First-principles data

## In-Ga-Zn oxide (amorphous, 2:1:2 metal atomic ratio), O atom (neighbours Ga at 1.85 Å (which has 4 O), Ga at 1.85 Å (4 O), In at 2.31 Å (5 O); 2.44 Å from the defect) at an O vacancy (charge 0; the missing O was bonded to 2 In and 2 Ga; nearest metals In at 1.9 Å, Ga at 2.1 Å, Ga at 2.2 Å, In at 2.4 Å and Zn at 2.9 Å)
LAK with a full core hole on r2SCAN geometries results
remark: such values missed their lab check; a learned potential made the glass; it may ionize in a larger cell
shift in the O K-edge absorption threshold with respect to the same atom without the defect: -0.16 eV
O K-edge XANES centroid shift (same atom, with defect minus without): -0.12 eV

## monoclinic hafnium oxide in P2₁/c, nearest-neighbor Si_Hf–W_Hf pair, M_tot = 1 μ_B at q = -1, M_tot = 2 μ_B at q = -2, metastable state at q = -2
DD-r2SCAN results
remark: may be a broken-symmetry spin state; the host also self-traps holes; such values missed their lab check
Eem^vert (h⁺ capture, initial q = -2): 4.44 eV

## ferroelectric lithium tantalate, Au_Li
DFT-HSE06 results
Au–O nearest-neighbour bond length for charge +4: 1.97 angstrom
displacement of Au from the lattice site in charge state +4: 0.30 angstrom
Au–O nearest-neighbour bond length for charge +2: 1.96 angstrom
displacement of Au from the lattice site in charge state +2: 0.75 angstrom
Au–O nearest-neighbour bond length for charge 0: 2.16 angstrom
displacement of Au from the lattice site in charge state 0: 0.62 angstrom

## amorphous InZnO_x (In/Zn = 2/1), In atom (bonded to 6 O; 3.06 Å from the defect) at interstitial H (charge +1; as a hydroxyl; nearest metals Zn at 2.5 Å, In at 2.6 Å, In at 2.7 Å, In at 3.1 Å and Zn at 3.1 Å)
LAK on r2SCAN geometries results
remark: such values missed their lab check, which had only other elements; a learned potential made the glass; includes a lasting rearrangement of the glass
QCC C_Q for In-115: -245 MHz

## bare β-Si3N4(0001), surface Si atom (bonded to 3 N, and to F of the adsorbate; 0.2 Å below the adsorbate-free surface's top heavy atom; one of 3 alike) beside reacted ClF3 (split into Cl (on N) and 3 × F (on Si)), coverage 0.67 per nm²
r2SCAN ΔSCF on r2SCAN+rVV10 geometries results
remark: its lab check passed, but had no case like this; the surface is metastable, as it has a lower form; other products may be lower
Si 2p3/2 core ionization energy (relative to the vacuum level of the surface with no adsorbate, calibrated using one experimental peak): 107.01 eV
Si 2p3/2 binding energy shift relative to the substrate peak: 0.20 eV
initial-state Si 2p3/2 chemical shift referenced to the substrate signal: 0.45 eV
Si 2p3/2 XPS shift due to final-state effects, measured from the substrate's own peak: -0.25 eV

## amorphous InGaZnO4 with 6.9 OH per nm², band of the bend of OH bonded to Ga and In (the highest in wavenumber of 4 such; one mode per cell) at the reacting site before the step O-H* + O-WF5* → (O)2WF4* + HF (earlier: WF6 binds at O-H and loses F as HF), 1.2 nm² cell
rev-vdW-DF2 results
remark: such values missed their lab check in r2SCAN+rVV10; one small patch, and a learned potential made the glass
harmonic vibrational frequency: 1103 cm^-1

## N dangling bond (backed by two Si) with Se in place of the N near the interface of nitrided SiO2 on Si(110), located in Si, interface 2 at a distance of 0.2 Å
DFT-r2SCAN results
remark: one site in one model; the defect moves or rebonds away from this site; not checked against measurements
passivation reaction energy (negative if exothermic) exchanging atoms with trigonal Se and N2 molecules (Fermi level at mid-gap of Si): 0.96 eV

## Si–O bond scission in Si(CH₃)₂(OH)–OSi(OH)₃ (low-k SiCOH cluster model) by H₃PO₄ together with H₃O⁺ in water, 3 additional explicit water molecules, 1 M preassociated etchant, associative pathway
PBE0-D3(BJ)/SMD//B3LYP-D4 results
remark: this method missed its lab check
Gibbs free energy barrier at 25 °C (largest rise from the reactants or any preceding minimum): 95.9 kJ mol⁻¹
per-bond log10 TST rate (rate in s⁻¹) for 1 M preassociated etchant at T = 25 °C: -4.0